r2SCAN+U gives ZnNiPdO4 (Imma) a bulk elastic modulus of 176 GPa.